Simulation summary

Q: What does DFT-HSE06 give for Ta on S's site in free-standing monolayer 2H-MoS2 (remark: the spin is unsure; such sites, shapes and spins missed their lab check)?
A: The net spin moment (charge -1) is 2 μB.

Task: estimate the HSE06 ΔSCF on r2SCAN+rVV10 geometries result for a surface Al atom (bonded to 3 O, and to Co of the adsorbate; 0.4 Å above the adsorbate-free surface's top heavy atom) beside the adsorbed product of the step CCTBA → CO* + C11H10Co2O5* (CCTBA dissociates at its Co-C bond) on clean α-Al₂O₃(0001) (surface coverage 0.73 nm⁻²) (remark: its lab check passed, but had no case like this; its calibration, in a metal, may not carry over; the product may have lower forms).
Answer: core-level Al 2p3/2 binding energy (from the vacuum level of the adsorbate-free surface, calibrated to one measured line) 78.05 eV

Task: estimate the r2SCAN+rVV10 result for a surface F atom (bonded to Ti, and to Hf of the adsorbate; level with the adsorbate-free surface's top heavy atom) beside intact adsorbed HfCl4 on fluorinated anatase TiO₂(101) surface holding 5.2 bridging and 5.2 terminal F per nm² (surface coverage 0.86 nm⁻²).
Answer: bond length F-Ti 1.82 Å and bond length F-Hf (to the adsorbate) 2.37 Å

Task: estimate the ωB97M-V/SMD//B3LYP-D4 result for the reaction of F⁻(aq) with the low-k SiOCH model cluster Si(CH₃)F₂-OSiH₃ that breaks the Si–O bond (3 extra explicit H2O, [etchant] = 1 M, associative pathway) (remark: this method missed its lab check; rough, as its top isn't a saddle).
Answer: Gibbs energy barrier at 25 °C (largest rise from the reactants or any minimum reached first) 75.9 kJ/mol, log10 of the Eyring rate per bond in s⁻¹ (25 °C, 1 mol/L of etchant) -0.5 and log10 of the second-order Eyring rate constant per bond in L mol⁻¹ s⁻¹ (25 °C, dilute limit) -0.5

Q: What does HISS give for As on Si's site next to a vacancy of Si in 4H-SiC in P63mc (on the hexagonal site of Si and the quasi-cubic site of Si, net spin 1 μB at charge -2 and 0 μB at charge -3, in a metastable form at charge -2) (remark: this method missed its lab check)?
A: The transition level above valence band (-2/-3) is 3.10 eV and the transition level below conduction band (-2/-3) is 0.58 eV.

Q: What does r2SCAN+rVV10 give for the etch step F2(g) → 2 F (together on the site's own Ge), with the surface's Ge-Ge (the named bond) and Ge-Ge (the named bond) parted, which frees GeBr2F2 (the first reaction of F2 near the Ge-Ge back bond of (*Ge)2GeBr2; once the site has reacted with 1 Br2) on Ge(111) with one Br bonded to every outermost Ge atom (surface unit cell of 1.25 nm²) (remark: this method missed its lab check on barriers; a higher saddle may lie on the way; an adsorbed atom starts beneath the surface; another bond may react more easily; includes the strain of a crowded layer; no saddle was found; the saddle covers only a later part of the step)?
A: The activation barrier (from the start of the path) is 0.00 eV.

Task: estimate the rev-vdW-DF2 result for an ordered monolayer of the alcohol C4H10O (R-OH → RO* + ½ H2, R = butyl) on bare (100) surface of TiN (3.2 molecules/nm², 2 per cell) (remark: not checked against measurements).
Answer: reaction energy per molecule (from the uncoated surface and the gas, negative if favourable) -1.61 eV, reaction energy per area (from the uncoated surface and the gas, negative if favourable) -5.2 eV/nm² and work function of the uncoated surface 3.18 eV

Q: What does rev-vdW-DF2 give for the band of the symmetric Si-C stretch of CH3 bonded to Si (mixed with the motion of the slab's own bonds; one mode per cell) at the reacting site after the step O-H* + SiMe3(OEt) → O-SiMe2(OEt)* + CH4 on amorphous SiO2 with 4.1 OH per nm² (1.5 nm² cell) (remark: such values missed their lab check in r2SCAN+rVV10; one small patch, and a learned potential made the glass; the product may have lower forms; less sure, as it couples to atoms that were held)?
A: The harmonic wavenumber is 712 cm-1.

Q: What does r2SCAN on HSE06 geometries give for a vanadium atom occupying a Hf lattice site in m-HfO₂ (charge -2, spin 3/2, about C1 symmetry, nucleus: O with 3 Hf at 2.09 to 2.19 Å and 1 V at 2.20 Å, 2.2 Å from the atom with the most spin)?
A: The quadrupole coupling eQVzz/h of ¹⁷O is -0.84 MHz and the net spin on the atom (in its Voronoi cell) is 0.033 electrons.

Q: What does PBE0-D3(BJ)/SMD//B3LYP-D4 with no outer waters give for the aqueous conversion of [Pb(C3H2O4)(OH)(H2O)2]⁻ (distorted seesaw, singlet, ligand bound by 1 carboxyl O) to [Pb(C3H2O4)(OH)]⁻ (trigonal pyramidal, singlet, ligand bound by 2 carboxyl O) (balanced by liquid water; ligand, in any protonation state: malonate) (remark: not checked against measurements)?
A: The standard Gibbs energy change at 25 °C is -28.5 kJ/mol.

Q: What does r2SCAN-D4/SMD//B3LYP-D4 give for the aqueous cleavage of the Si-O bond of Si(OSiH3)3-OSiH3 (a cluster model of SiO2) by two HF (3 further explicit waters, etchant at 1 mol/L, its parts already together, associative path) (remark: this method missed its lab check; the change with temperature is unreliable)?
A: The log10 of the Eyring rate per bond in s⁻¹ (80 °C, 1 mol/L of preassociated etchant) is 1.8.

Task: estimate the RPBE result for O on the N site at the (10-12) twin boundary in WC-type TaN (one segregated atom for every 0.69 nm² of boundary) (remark: not checked against measurements).
Answer: Rice-Wang change in the work of separation per solute atom (negative if embrittling) (solute at its most stable site on either fracture surface) -1.46 eV

Task: estimate the r2SCAN+rVV10 result for a shorted capacitor of wurtzite Al0.67Sc0.33N (0001) between Mo(110) electrodes (8 cation planes thick, ordered alloy with zigzag chains of the rarer cation, bcc Mo strained to fit the film, abrupt single-domain model, with 1/3 N removed for each outermost cation at its top interface, polarized toward the top interface) (remark: not checked against measurements).
Answer: shift of the top interface's electron barrier from the stoichiometric interface's -0.40 eV

Task: estimate the r2SCAN+rVV10//rev-vdW-DF2 result for N₂_ad on the iridium (111) facet already bearing Cp ligands at a surface density of 1.9 nm⁻² (1.61 nm² surface supercell) (remark: the same calculation in rev-vdW-DF2 missed its lab check on clean surfaces; the layer has a lower arrangement that the search missed; the clean surface's cell may differ in width).
Answer: change in adsorption energy from the clean surface (positive if weaker) 0.01 eV

Q: What does HSE06 on r2SCAN geometries give for ordered Sb-for-N substitution (1 per 8 N sites) in AlN in P6₃mc, no. 186 (wurtzite-type, uncharged Al₈N₇Sb cell in space group P3m1, under pure shear stress along [-12-10] on (10-10), remaining stresses relaxed) (remark: not checked against measurements; earlier instabilities weren't tested)?
A: The ideal shear strength (estimated at r2SCAN's peak strain) is 9.65 GPa.

Task: estimate the harmonic transition-state theory on r2SCAN+rVV10//rev-vdW-DF2 result for the reaction TiCpCl3* → TiCpCl2* + Cl* on Si-terminated C54-TiSi2(111) precovered with 5.1 I per nm² (1.36 nm² cell) (remark: the same calculation in rev-vdW-DF2 missed its lab check on clean surfaces' barriers; any barrier to entering the layer is left out; may be too fast, as any rise to the separated fragments isn't counted).
Answer: log10 of the reaction probability per collision from the gas (300 °C, if the layer doesn't block it) -5.4

Task: estimate the r2SCAN+rVV10 result for the reaction In-O + HF → In-F + H-O of one molecule with one In-O bond in glassy InGaZnO₄ (at one 2.1 Å bond picked for a low product, with the attacked In bonded to 5 O, and the leaving O to 2 In and 2 Zn at angles of 101°, 119° and 128° to the bond, in the product) (remark: a learned potential made the glass; the molecule falls apart with no barrier; the attacked bond doesn't fully break).
Answer: distance from the attacked In to the leaving O 2.21 Å, distance from the attacked In to the molecule's F 2.24 Å, distance from the molecule's F to the transferred H 3.83 Å and distance from the leaving O to the transferred H 0.99 Å

Q: What does DFT-r2SCAN give for an O atom (bonded to 2 In and 1 Ga; 2.97 Å from the defect) at interstitial H (charge +1; as a hydroxyl; nearest metals In at 2.7 Å, Zn at 2.7 Å, Zn at 2.8 Å, In at 2.8 Å and In at 2.9 Å) in amorphous In-Ga-Zn oxide (In:Ga:Zn = 4:1:1) (remark: not checked against measurements; a learned potential made the glass; without the cell's charged background, about 0.2 eV higher per unit of positive charge; with the core hole its sign may differ)?
A: The initial-state O 1s binding-energy shift (relative to its element's mean in the defect-free film) is -0.24 eV and the initial-state O 1s binding-energy shift (relative to the same atom without the defect) is 0.09 eV.

Task: estimate the DFT-HSE06 result for a N atom occupying an O lattice site in bixbyite Sc₂O₃ (net magnetization 0 μB (q = +1), 1 μB (q = 0)) (remark: a lower electronic state was found; one vibration describes it poorly; such values missed their lab check).
Answer: Huang Rhys factor (charge +1, from the geometry of charge 0) 28, effective phonon energy (charge +1, along the +1/0 configuration coordinate) 79 meV, Huang Rhys factor (charge 0, from the geometry of charge +1) 79 and effective phonon energy (charge 0, along the +1/0 configuration coordinate) 46 meV

Q: What does transition-state theory on r2SCAN+rVV10 give for the reaction Si-H + NH3 → Si-NH2 + H2 of one molecule with one Si-H bond in silicon-rich hydrogenated amorphous silicon nitride (SiN:H) with 13% H (modelled as Si52N56H16) (at one 1.48 Å bond picked as typical, with the attacked Si bonded to H at 1.48, N at 1.75, N at 1.77 and Si at 2.41 Å, and the leaving H to 1 Si) (remark: not checked against measurements; the glass is a bond-switching model; other bonds change too; may be several orders of magnitude too high; no tunnelling or back reaction)?
A: The log10 of the rate per bond in s⁻¹ (in equilibrium with the gas at 1 bar, 25 °C) is -19.7.

Q: What does DFT-r2SCAN give for P substituting for Sc at the coincidence interface of Al3Sc(111) with Ti(0001) (one solute atom per 0.87 nm², matched at 1:4 surface cells, rotated by 0°, Ti strained by -1.6% and -1.6%) (remark: this method missed its lab check; an idealized interface, with no sites tried inside the Ti; the conductor would break within itself first)?
A: The Rice-Wang change in the work of separation per solute atom (negative if embrittling) (solute on the Al3Sc fracture surface) is 1.00 eV and the change in the work of separation per area (solute on the Al3Sc fracture surface) is 0.18 J/m².

Task: estimate the ωB97M-V//ωB97X-D3(BJ) result for the gas-phase dissociative ionization e⁻ + SbCl3(PMe3) → SbCl3 + PMe3⁺ + 2 e⁻ (remark: not checked against measurements).
Answer: thermochemical threshold energy at 0 K 8.35 eV

Task: estimate the r2SCAN+rVV10 result for a polar Pca2_1 Hf₀.₅Zr₀.₅O₂(001) slab between the (110) faces of two molybdenum electrodes shorted together (t = 8 cation planes, ordered alloy, bcc Mo lattice-matched to the film by strain, abrupt single-domain model, P counted from cubic fluorite and pointing bottom to top, interstitial H between planes 5 and 6 (cation planes, from the bottom), one per 79 Å² of interface, uncharged cell) (remark: not checked against measurements).
Answer: distance from the added H to the nearest O (after relaxation) 0.97 Å and distance from the added H to the nearest Hf (after relaxation) 2.44 Å

Task: estimate the rev-vdW-DF2//r2SCAN+rVV10 result for the etch step SOCl2(g) → Cl (on 2 La) + SOCl (on 1 La and 1 O), with the surface's La-O formed (SOCl2 breaking its S-Cl bond) on bare hex-La₂O₃(0001) (1.20 nm² supercell) (remark: not checked against measurements; a barrierless path may exist; the path starts from an adduct; the saddle covers only a later part of the step; the saddle covers only part of the step).
Answer: reverse barrier 1.27 eV

Task: estimate the result of a mean-field microkinetic model on optB88-vdW//rev-vdW-DF2 (worse than guessing on published processes) for a thermal (non-plasma) ALD process for NiSi₂ on Si-terminated NiSi₂(111) with sequential allyl(cyclopentadienyl)nickel, SiHCl₃ and H₂ exposures (doses: 10 Pa for 2 s then 100 Pa for 10 s then 100 Pa for 10 s, with 5 s purges) (remark: this model missed its lab check; growth from the precursor alone may be false; the model has no sink for the precursor's carbon, so any that stays limits growth; saturation is unsure, as dense layers rebuild the surface; no growth of NiSi2, with solid C favoured; that may be false, as this functional puts deposition too far uphill; not yet steady).
Answer: net Ni growth per cycle (200 °C) 0.016 atoms/nm²

Q: What does r2SCAN+rVV10 on rev-vdW-DF2 geometries give for an ordered monolayer of the amine C18H39N (R-NH2 → RNH2*, R = octadecyl) on pristine Ru(0001) (remark: this kind of calculation missed its lab check)?
A: The packing density with the lowest energy per molecule (out of 3.97, 4.54 and 5.29) is 3.97 molecules/nm².

Task: estimate the TASK result for Cl interstitial near the amorphous SiO₂/amorphous InGaZnO₄ interface (0.1 Å from interface 2 in a-InGaZnO₄, bonded to 1 O for q = +1 and to 1 In + 1 Si for q = -1) (remark: one site in one model; a metastable level in HSE06; the glass itself may hold the carrier; the same calculation in HSE06 missed its lab check).
Answer: transition level above valence band of amorphous InGaZnO4 (+1/0) 0.91 eV

Q: What does DFT-r2SCAN give for a Si dangling bond (backed by three O) near the interface of SiO2 on Si(001) (model 4) (3.3 Å into the amorphous SiO2 from interface 1, total charge +1, reaction: Si-H + H on an anion → bare Si + H2) (remark: one path at one site in one model; only H's modes are counted, with one too many at the saddle; the same calculation in HSE06 missed its lab check)?
A: The zero-point correction to the forward barrier (with hydrogen) is -0.163 eV, the zero-point correction to the forward barrier (with deuterium) is -0.115 eV, the zero-point correction to the reverse barrier (with hydrogen) is -0.042 eV, the zero-point correction to the reverse barrier (with deuterium) is -0.030 eV, the zero-point correction to the reaction energy (with hydrogen) is -0.121 eV and the zero-point correction to the reaction energy (with deuterium) is -0.086 eV.

Task: estimate the harmonic transition-state theory on rev-vdW-DF2 result for O₂(ad) → 2 O(ad) on Rh(211) (EtCp precoverage: 1.7 nm⁻²) (1.78 nm² surface supercell) (remark: this method missed its lab check on clean surfaces' barriers).
Answer: log10 of the backward rate constant in s⁻¹ (300 °C, per site at unit coverages) -11.3

Q: What does r2SCAN-D4/SMD//B3LYP-D4 give for the aqueous oxidation of the Ge-H bond of Ge(GeH3)(OH)2-H (a cluster model of germanium) by H2O2 (3 further explicit waters, etchant at 1 mol/L, multistep oxidation) (remark: this method missed its lab check; the change with temperature is unreliable; ωB97M-V's barriers for Ge and SiGe are far above those from measured etch rates)?
A: The log10 of the Eyring rate per bond in s⁻¹ (80 °C, 1 mol/L of etchant) is -3.7.

Task: estimate the HSE06+D3(BJ)//r2SCAN+rVV10 result for Pd_2 cluster on monolayer MoSe₂ (putative global minimum, unreacted with the surface) (remark: the same calculation in r2SCAN+rVV10 missed its lab check).
Answer: binding energy per atom against isolated adatoms (positive if bound) 0.03 eV, energy to detach one atom as an isolated adatom 0.05 eV and binding energy per atom against free atoms (positive if bound) 2.24 eV

Task: estimate the ωB97M-V/C-PCM//B3LYP-D4 result for the wet-etch step in which HF and H₃O⁺ in water jointly break the Ge-O bond of the SiGe cluster model Ge(SiH₃)₃-OH (3 additional explicit water molecules, 1 M preassociated etchant, associative pathway) (remark: this method missed its lab check).
Answer: Gibbs energy of the reactant complex relative to the separated reactants (25 °C) 8.0 kJ/mol, Gibbs energy of the intermediate relative to the separated reactants (adduct, 25 °C) 5.9 kJ/mol and Gibbs energy of the product complex relative to the separated reactants (25 °C) 0.8 kJ/mol